Calculated properties

* gaseous GeHMe⁺, doublet, cation of: hydrido(methyl)germanium: ωB97X-D3(BJ) Ge Hirshfeld charge 0.79 e, Hirshfeld charge on the terminal H atom bonded to the central Ge 0.04 e, methyl ligand charge (Hirshfeld) 0.17 e, spin population (Hirshfeld) of the germanium atom 0.72, integrated spin density on the monoatomic H ligand of the central Ge (Hirshfeld partitioning) 0.11, Hirshfeld spin population on the methyl ligand 0.17
* the reaction MoO(OH)Cl2* → MoO2Cl2* + H* on Si-terminated Mo5Si3(110): harmonic transition-state theory on optB88-vdW//rev-vdW-DF2 (remark: the same calculation in rev-vdW-DF2 missed its lab check on barriers; a lower path, on which other bonds change too, may exist; the barrier may be far too high, as the path may not begin at the reactant's lowest pose) log10 of the reverse reaction rate per site in s⁻¹ at unit coverages and 300 °C 2.5
* CH2N* → CH2* + N* on the Si-terminated C54-TiSi2(111) surface: harmonic transition-state theory on RPBE//rev-vdW-DF2 log10 k_f(200 °C) in s⁻¹ 3.1, log10 k_f(300 °C) in s⁻¹ 4.9, log10 k_f(400 °C) in s⁻¹ 6.1, log10 of the reverse reaction rate per site in s⁻¹ at unit coverages and 300 °C -0.6
* amorphous SiO2 slab bearing 4.1 OH per square nanometer of surface, band of the bend of OH bonded to Si (mixed with the Si-O stretch of OH bonded to Si; motion of the slab's own bonds; one mode per cell) at the reacting site before the step O-H* + SiMe3(OEt) → O-SiMe3* + EtOH, 1.5 nm² surface cell: rev-vdW-DF2 (remark: such values missed their lab check in r2SCAN+rVV10; one small patch, and a learned potential made the glass; less sure, as it couples to atoms that were held) harmonic frequency ω 850 1/cm
* gas-phase reaction Ru(EtCp)(dmpd) + Si(OH)4 → Ru(OSi(OH)3)(EtCp) + Hdmpd, second reactant: a molecular model of a silanol, in a model with no Si-H; surface modeled: silica; Hdmpd: 2,4-dimethyl-1,3-pentadiene, dmpd: 2,4-dimethylpentadienyl: transition-state theory with Eckart tunneling on ωB97M-V//ωB97X-D3(BJ) (remark: not checked against measurements; part of the path wasn't followed, so the barrier may be higher) log₁₀[k_∞(100 °C)/(cm³ molec⁻¹ s⁻¹)] -27.2, log₁₀[k_∞(200 °C)/(cm³ molec⁻¹ s⁻¹)] -24.1, log₁₀[k_∞(300 °C)/(cm³ molec⁻¹ s⁻¹)] -22.7, log₁₀[k_∞(400 °C)/(cm³ molec⁻¹ s⁻¹)] -21.7
* electron-attachment-induced dissociation of gaseous NiBr into Br⁻ and a neutral nickel atom: PBE0-D3(BJ)//ωB97X-D3(BJ) (remark: not checked against measurements) thermochemical onset at 0 K 0.05 eV
* the reaction N(CH3)3* → CH3N(CH2)CH3* + H* on Al/Sc-terminated Al3Sc(111): optB88-vdW//rev-vdW-DF2 (remark: the same calculation in rev-vdW-DF2 missed its lab check) energy barrier for the surface reaction from the adsorbed initial state 1.29 eV, apparent activation barrier, referenced to the gas-phase reactant 0.20 eV
* monoclinic ZrO2, vacant zirconium site (Va_Zr), spin magnetic moments of 0 and 1 μB in charge states 0 and -1, respectively: HISS (remark: a lower electronic state was found; one vibration describes it poorly; such values missed their lab check) Huang–Rhys factor in charge state 0, starting from the geometry of charge state -1 35, accepting-mode phonon energy ħΩ for charge state 0, along the 0/-1 configuration coordinate 80 meV, accepting-mode phonon energy ħΩ for charge state -1, along the 0/-1 configuration coordinate 33 meV